When the 36 In atoms in amorphous In-Ga-Zn oxide (In:Ga:Zn = 3:1:2) (defect-free, quenched sample 6) is calculated with r2SCAN (remark: not checked against measurements; a learned potential made the glass), the initial-state In 1s XPS shift (std. dev. over atoms) is 0.24 eV, the initial-state min(E_B) − ⟨E_B⟩ for In 1s is -0.49 eV and the highest initial-state In 1s core-level shift (CLS) with respect to the atoms' mean binding energy is 0.47 eV.
When the 72 In atoms in amorphous In₂O₃ (a-In₂O₃) (non-defective cell, melt-quench realization 3) is calculated with r2SCAN (remark: not checked against measurements; a learned potential made the glass), the initial-state In 1s XPS shift (std. dev. over atoms) is 0.24 eV, the initial-state min(E_B) − ⟨E_B⟩ for In 1s is -0.59 eV and the highest initial-state In 1s core-level shift (CLS) with respect to the atoms' mean binding energy is 0.57 eV.
We ran r2SCAN on the 36 In atoms in amorphous In-Zn oxide (In:Zn = 1:1) (defect-free, quenched sample 4) (remark: not checked against measurements; a learned potential made the glass) and found that its initial-state In 1s XPS shift (std. dev. over atoms) is 0.30 eV, its initial-state min(E_B) − ⟨E_B⟩ for In 1s is -0.84 eV and its highest initial-state In 1s core-level shift (CLS) with respect to the atoms' mean binding energy is 0.66 eV.
We ran r2SCAN on the 24 In atoms in amorphous InGaZnO4 of low density (4.75 g/cm³) (defect-free, quenched sample 2) (remark: not checked against measurements; a learned potential made the glass) and found that its initial-state In 1s XPS shift (std. dev. over atoms) is 0.25 eV, its initial-state min(E_B) − ⟨E_B⟩ for In 1s is -0.53 eV and its highest initial-state In 1s core-level shift (CLS) with respect to the atoms' mean binding energy is 0.41 eV.
When the 7 In atoms in amorphous InGaZnO_x (In/Ga/Zn molar ratio 1/3/6) (non-defective cell, melt-quench realization 1) is calculated with r2SCAN (remark: not checked against measurements; a learned potential made the glass), the initial-state In 1s XPS shift (std. dev. over atoms) is 0.27 eV, the initial-state min(E_B) − ⟨E_B⟩ for In 1s is -0.34 eV and the highest initial-state In 1s core-level shift (CLS) with respect to the atoms' mean binding energy is 0.46 eV.
We ran r2SCAN on the 28 In atoms in amorphous InGaZnO_x (In/Ga/Zn molar ratio 2/1/2) (non-defective cell, melt-quench realization 4) (remark: not checked against measurements; a learned potential made the glass) and found that its initial-state In 1s XPS shift (std. dev. over atoms) is 0.20 eV, its initial-state min(E_B) − ⟨E_B⟩ for In 1s is -0.39 eV and its highest initial-state In 1s core-level shift (CLS) with respect to the atoms' mean binding energy is 0.50 eV.
When the 18 In atoms in amorphous InGaZnO_x (In/Ga/Zn molar ratio 1/2/1) (non-defective cell, melt-quench realization 4) is calculated with r2SCAN (remark: not checked against measurements; a learned potential made the glass), the initial-state In 1s XPS shift (std. dev. over atoms) is 0.27 eV, the initial-state min(E_B) − ⟨E_B⟩ for In 1s is -0.52 eV and the highest initial-state In 1s core-level shift (CLS) with respect to the atoms' mean binding energy is 0.68 eV.
When the 12 In atoms in amorphous InGaZnO_x (In/Ga/Zn molar ratio 1/4/1) (non-defective cell, melt-quench realization 1) is calculated with r2SCAN (remark: not checked against measurements; a learned potential made the glass), the initial-state In 1s XPS shift (std. dev. over atoms) is 0.27 eV, the initial-state min(E_B) − ⟨E_B⟩ for In 1s is -0.64 eV and the highest initial-state In 1s core-level shift (CLS) with respect to the atoms' mean binding energy is 0.33 eV.
We ran r2SCAN on the 18 In atoms in amorphous InGaZnO_x (In/Ga/Zn molar ratio 1/1/2) (non-defective cell, melt-quench realization 4) (remark: not checked against measurements; a learned potential made the glass) and found that its initial-state In 1s XPS shift (std. dev. over atoms) is 0.27 eV, its initial-state min(E_B) − ⟨E_B⟩ for In 1s is -0.56 eV and its highest initial-state In 1s core-level shift (CLS) with respect to the atoms' mean binding energy is 0.67 eV.
We ran r2SCAN on the 48 In atoms in amorphous InGaZnO_x (In/Ga/Zn molar ratio 4/1/1) (non-defective cell, melt-quench realization 4) (remark: not checked against measurements; a learned potential made the glass) and found that its initial-state In 1s XPS shift (std. dev. over atoms) is 0.31 eV, its initial-state min(E_B) − ⟨E_B⟩ for In 1s is -0.80 eV and its highest initial-state In 1s core-level shift (CLS) with respect to the atoms' mean binding energy is 0.63 eV.
We ran r2SCAN on the 24 In atoms in indium gallium oxide (amorphous, 1 In per 2 Ga) (non-defective cell, melt-quench realization 2) (remark: not checked against measurements; a learned potential made the glass) and found that its initial-state In 1s XPS shift (std. dev. over atoms) is 0.33 eV, its initial-state min(E_B) − ⟨E_B⟩ for In 1s is -0.73 eV and its highest initial-state In 1s core-level shift (CLS) with respect to the atoms' mean binding energy is 0.51 eV.
We ran r2SCAN on the 48 In atoms in indium gallium oxide (amorphous, 2 In per 1 Ga) (non-defective cell, melt-quench realization 2) (remark: not checked against measurements; a learned potential made the glass) and found that its initial-state In 1s XPS shift (std. dev. over atoms) is 0.31 eV, its initial-state min(E_B) − ⟨E_B⟩ for In 1s is -0.58 eV and its highest initial-state In 1s core-level shift (CLS) with respect to the atoms' mean binding energy is 0.57 eV.